Formula, Symmetry, System, Method, Remark, Result
amorphous In-Ga-Zn-O (In:Ga:Zn = 1:3:6), -, "Zn atom (bonded to 4 O; 3.92 Å from the defect) at an O vacancy with one H 4.2 Å away (charge -1; as H on metal; the missing O was bonded to 1 Ga and 3 Zn; the metals nearest to the vacant site are Zn at 1.4 Å, Zn at 1.4 Å, Zn at 1.6 Å, Zn at 3.4 Å and Zn at 3.4 Å)", HSE06 on r²SCAN geometries, "such values missed their lab check; a learned potential made the glass; metals trap two of the electrons, and in HSE06 such forms are almost never as stable as charge +1", quadrupole coupling C_Q of ⁶⁷Zn -19.6 MHz
β-phase Si₃N₄ (0001) surface with areal densities of 6.0 NH₂/nm² and 6.0 NH/nm², -, "band of the Hf-N stretch of N bonded to two C and Hf (mixed with the skeletal bend at N bonded to two C and Hf; one mode per cell) at the reacting site after the step N-Hf(NH2)(NMe2)2* + NH3 → N-Hf(NH2)2(NMe2)* + HNMe2 (earlier: Hf(NMe2)4 binds at N-H and loses NMe2 as HNMe2, then NH3 replaces the grafted group's NMe2 with NH2, releasing HNMe2), 1.5 nm² supercell", r²SCAN+rVV10, "the product may have lower forms; less sure, as it couples to atoms that were held", share of the named motion in the band 37 %
cubic CdTe, -, "pair made of H in an interstitial position and a Te vacancy defect, most favourable atomic arrangement for each defect charge", r²SCAN, the pair may not be bound; not checked against measurements, "lowest principal value of the elastic dipole (positive if it expands the crystal) (charge +3, Fermi level at the valence band top) 14.4 eV; middle principal value of the elastic dipole (positive if it expands the crystal) (charge +3, Fermi level at the valence band top) 15.7 eV; highest principal value of the elastic dipole (positive if it expands the crystal) (charge +3, Fermi level at the valence band top) 15.9 eV"
rupture of the silicon–carbon bond of the low-k organosilicate model compound Si(OH)₃-CH₃ by the F⁻ anion in an aqueous medium, -, "no added explicit waters, c(etchant) = 1 mol dm⁻³, via an associative pathway", ωB97M-V/SMD//B3LYP-D4, "this method missed its lab check; the change with temperature is unreliable; B3LYP-D4 and ωB97M-V disagree, so the saddle may be misplaced; with so few waters the barrier may be far off", "Gibbs energy barrier at 80 °C (largest rise from the reactants or any minimum reached first) 113.6 kJ/mol; log10 of the Eyring rate per bond in s⁻¹ (80 °C, 1 mol/L of etchant) -3.9"
InGaZnO4, P2/m, "Si on Ga's site next to Zn on Ga's site, with its cations ordered, net spin 1 μB at charge +1 and 0 μB at charge 0", DD-r²SCAN, -, mass-weighted displacement ΔQ between the charge states (+1/0) 3.19 amu^½ Å; largest displacement of an atom between the charge states (+1/0) 0.17 Å
ordered Mg₀.₅Zn₀.₅O, Pmc2₁, "substitutional Rh impurity at the Mg site, alloy with an ordered atomic arrangement", DD-RSH-CAM, -, emission width at 300 K (electron capture at charge +1) 0.68 eV
clean AlN(101̄0), -, "surface Al atom (bonded to 3 N, and to C of the adsorbate; 0.1 Å above the adsorbate-free surface's top heavy atom) beside reacted AlMe2(OiPr) (split into C4H10AlO (on Al and N) and CH3 (on Al)), coverage = 0.59/nm2", HSE06 ΔSCF on r²SCAN+rVV10 geometries, "its lab check passed, but had no case like this; other products may be lower", core-level Al 2p3/2 binding-energy shift (relative to the substrate's own line) -0.05 eV
ligand-exchange pathway from AlH₂(C₂H₅) + SiH₄ to AlH₃ + SiH₃CH₂CH₃ in the gas phase, -, -, ωB97X-D3(BJ), -, Al-C distance (reacting bond in the first reactant) 1.95 Å; Al-C Mayer bond order (reacting bond in the first reactant) 1.03; Hirshfeld charge on the Al in the first reactant 0.51 e; Si-H distance (reacting bond in the second reactant) 1.48 Å; Si-H Mayer bond order (reacting bond in the second reactant) 0.96; Hirshfeld charge on the Si in the second reactant 0.29 e
reaction Ti(N(CH3)2)3Cp(g) + 4 SiH3Cl(g) → TiSi2(s) + CpH(g) + 3 CH3NCH2(g) + 2 SiCl2(g) + 7 H2(g), -, -, ωB97M(2) with measured sublimation enthalpies and rev-vdW-DF2's formation energy of the solid, the same calculation in ωB97M-V missed its lab check, reaction enthalpy at 298 K 6.27 eV
*CCCHO → *CHCC + *O over Rh(100), -, -, RPBE//rev-vdW-DF2, not checked against measurements, reaction energy (each species adsorbed separately) 0.60 eV
Os, P6₃/mmc, "vacancy-assisted vanadium migration, substitutional on the Os site, paired with V_Os", r²SCAN, this method missed its lab check on differences between solutes, activation energy of diffusion with equilibrium vacancies 6.40 eV; activation energy of diffusion at a fixed vacancy concentration 3.12 eV
the aqueous equilibrium [Mg(C2H3O2)(H2O)5]⁺ ⇌ [Mg(C2H3O2)(OH)(H2O)4] + H⁺, -, "ligand, in any protonation state: acetate", ωB97M-V/SMD//B3LYP-D4 with 12 explicit outer waters, this method missed its lab check; the method's mean absolute error on like measurements is 1.6 log units, pKa at 25 °C 10.5; standard Gibbs energy of reaction at 25 °C 59.9 kJ/mol
bare Al(111), -, "ordered monolayer of the phosphonic acid C11H25O3P (R-PO(OH)2 → RPO3H* + ½ H2, R = undecyl), 4.84 molecules per nm², 1 per cell", BEEF-vdW on rev-vdW-DF2 geometries, not checked against measurements; a thicker slab binds a little more weakly, "reaction energy per molecule (from the uncoated surface and the gas, negative if favourable) -2.67 eV"
pristine anatase TiO₂(101), -, "N atom (bonded to N and C) of intact adsorbed benzotriazole, coverage = 0.86/nm2", r²SCAN on r²SCAN+rVV10 geometries, -, "Bader charge of N (ground state) -0.57 e; Bader charge of N (with the core hole, counting its charge) -0.71 e; adsorbate's gain of Bader electrons with the core hole (which overstates the charge transfer) 0.12"
H interstitial in amorphous In-Ga-Zn-O (In:Ga:Zn = 2:1:1), -, "171-atom supercell, sample 6", DD-PBE0 + transition-state theory with r²SCAN prefactors, "a learned potential made the glass; the activation energy is too high, to judge by measurements", "log10 of the diffusivity's Arrhenius prefactor in cm²/s (charge +1, 100 to 400 °C) -1.6"
the reaction Mo(CH2CHCH2)Cp(CO)2* + O* → MoCp(CO)2* + CH2CH(CH2)O* on Mo(110) precovered with 4.6 O per nm², -, 1.75 nm² cell, RPBE//rev-vdW-DF2, "only an estimate, as no saddle converged; the clean surface's cell may differ in width; the clean surface's value is doubtful", "energy of the transition state less that on the clean surface, both relative to the gas 1.17 eV"
amorphous In-Ga-Zn oxide (In:Ga:Zn = 1:4:1), -, "O atom (neighbours Ga at 1.95 Å (which has 4 O), Ga at 2.02 Å (5 O), Zn at 2.03 Å (4 O), Ga at 2.09 Å (5 O); 2.08 Å from the defect) at an O vacancy holding one H (charge -1; as H on metal; the missing O was bonded to 1 In, 1 Ga and 2 Zn; nearest metals Zn at 1.9 Å, Zn at 2.0 Å, Ga at 2.2 Å, In at 2.2 Å and Ga at 3.4 Å)", LAK ΔSCF on r²SCAN geometries, "not checked against measurements; a learned potential made the glass; metals trap two of the electrons, and in HSE06 such forms are almost never as stable as charge +1; includes a lasting rearrangement of the glass; without the cell's charged background, about 0.2 eV higher per unit of positive charge", core-level O 1s binding-energy shift (relative to its element's mean in the defect-free film) 0.93 eV
HfZrO4, Pc, "W on Hf's site next to interstitial H, net spin 2 μB at charge +1 and 1 μB at charge 0, in a metastable form at charge +1", DD-r²SCAN, -, mass-weighted displacement ΔQ between the charge states (+1/0) 3.97 amu^½ Å; largest displacement of an atom between the charge states (+1/0) 1.08 Å
rock-salt GaN co-doped with 12.5 at.% Li and 25 at.% Zr (cation basis), -, "no applied stress, one SQS realization with cell contents Ga₃₀Zr₁₂Li₆N₄₈", r²SCAN+rVV10, -, mean Bader charge of Ga 1.67 e; mean Bader charge of Li 0.89 e; mean Bader charge of Zr 2.39 e; mean Bader charge of N -1.75 e
Nb₂O₅ with an amorphous structure, -, "reaction Nb-O + HBr → Nb-Br + H-O of one molecule with one Nb-O bond, one typical bond, r = 1.94 Å, θ(Nb–O–Nb) = 166°, nearest neighbors of attacked Nb: 7 O, of leaving O: 2 Nb", PBE0-D3(BJ) on r²SCAN+rVV10 geometries, a learned potential made the glass; the attacked bond doesn't fully break, calculated gap of the cell at Γ (at the transition state) 4.54 eV; calculated gap of the cell at Γ (in the product) 3.72 eV
one Mg atom on free-standing monolayer 1H-WSe2 with two neighbouring empty Se columns, -, -, r²SCAN+rVV10, not checked against measurements; a trap on the path costs more to leave; leaving the opening costs more, barrier to pass through the sheet from where it lands 1.60 eV
"monoclinic P21/c polymorph of ZrO₂ doped with aluminum (12.5% of metal sites, each cation plane normal to the polar phase's b axis filled before the adjacent one is started) and compensated by oxygen vacancies (3.12% of oxygen sites)", -, "Zr₂₈Al₄O₆₂ supercell, cell shape and volume relaxed to zero stress", r²SCAN+rVV10, the monoclinic phase is strongly distorted, mean Bader charge of Al 2.58 e
clean NiAl(110) surface, -, "ordered monolayer of the carboxylic acid C13H10O2 (R-COOH → RCOO* + ½ H2, R = biphenyl-4-yl), Γ = 4.33 molecules nm⁻², 2/cell", optB88-vdW on rev-vdW-DF2 geometries, this kind of calculation missed its lab check; such changes were mostly too negative; noisy by about 0.05 eV, change in work function on coating -2.03 eV
Ru(0001) (clean), -, "band of the bend of SiH bonded to three Ru (the lower in wavenumber of 2 such; one mode per cell) at the reacting site after the step SiH3(NiPr2) → SiH3* + NiPr2*, 1.0 nm² supercell", rev-vdW-DF2, not checked against measurements; the product may have lower forms, "infrared intensity (per cell, field normal to the surface) 2.1 km/mol"
reaction Al(iPr-amd)(C2H5)2* → Al(C2H5)2* + iPr-amd* on Al/Cu-terminated η2-CuAl(001) (axes b < c < a), -, "iPr-amd: N,N'-diisopropylacetamidinate", r²SCAN+rVV10//rev-vdW-DF2, this method puts whole depositions too far uphill, reaction energy (each species adsorbed separately) -0.67 eV
a 6-atom Pd cluster on bare wurtzite ZnO(10-10), -, "lowest form found, unreacted with the surface", HSE06+D3(BJ)//r²SCAN+rVV10, the same calculation in r2SCAN+rVV10 missed its lab check, binding energy per atom against isolated adatoms (positive if bound) 0.73 eV; binding energy per atom against free atoms (positive if bound) 2.48 eV; energy to split into adsorbed clusters of 4 and 2 atoms 1.34 eV
amorphous InZnO_x (In/Zn = 1/3), -, "Zn atom (bonded to 4 O; 2.93 Å from the defect) at an O vacancy (charge +2; the missing O was bonded to 2 In and 2 Zn; nearest metals Zn at 2.3 Å, Zn at 2.4 Å, In at 2.5 Å, In at 2.6 Å and Zn at 2.9 Å)", HSE06 on r²SCAN geometries, "such values missed their lab check; a learned potential made the glass; the sign means little, as η is near 1", quadrupole coupling C_Q of ⁶⁷Zn -20.4 MHz
gaseous NiHCl, -, name: chlorohydridonickel, binary-encounter-Bethe (BEB) theory on Hartree-Fock orbitals with an ωB97M-V threshold, not checked against measurements, total electron-impact ionization cross section at 12 eV 0.135 Å²; total electron-impact ionization cross section at 15 eV 1.17 Å²
hexagonal GeO₂, -, "pair made of a substitutional Y impurity at the Ge site and a substitutional Y impurity at the Ge site, spin-1/2 center with charge -1 and roughly C1 symmetry", r²SCAN on HSE06 geometries, this charge is never the stable one, net spin on all the Ge atoms -0.02 electrons; net spin on all the O atoms 1.02 electrons; net spin on all the Y atoms 0.00 electrons
Si₀.₅Ge₀.₅(100)-(2×1) with one H per dimer atom and 6.5 Cl per nm² substituted for H, -, "recoil ejection of SiCl from the surface, 7.543 eV of recoil energy imparted along the outward normal to the entire SiCl moiety, attached via 3 Si–Ge bonds with its Si lying 2.03 Å beneath the topmost atom, 1.22 nm² simulation cell, 0 K, single run", r²SCAN molecular dynamics, -, force pulling the SiCl back (at 129.03 fs) 0.51 eV/Å; force pulling the SiCl back (at 159.54 fs) 0.38 eV/Å; force pulling the SiCl back (at 194.42 fs) 0.18 eV/Å
intermediate species in the vapor-phase ligand exchange of RuF₅ with SiH₂I₂ producing RuF₄I and SiH₂FI, -, "quartet state, no reacting bonds besides the old Ru-F and the new Si-F", r²SCAN-D4//ωB97X-D3(BJ), not checked against measurements, enthalpy at 298 K relative to the separated reactants -27.0 kJ/mol
amorphous In-Ga-Zn oxide (In:Ga:Zn = 2:1:3), -, "Zn atom (neighbours O at 1.98, 2.04, 2.05 and 2.07 Å; nearest metal Ga at 2.86 Å; 2.27 Å from the defect) at an O vacancy (charge +2; the missing O was bonded to 1 In, 1 Ga and 2 Zn; nearest metals Zn at 2.1 Å, Zn at 2.3 Å, In at 2.4 Å, Ga at 2.4 Å and Zn at 3.3 Å)", LAK on r²SCAN geometries, such values missed their lab check; a learned potential made the glass, quadrupole coupling C_Q of ⁶⁷Zn 48.2 MHz; field-gradient asymmetry η 0.14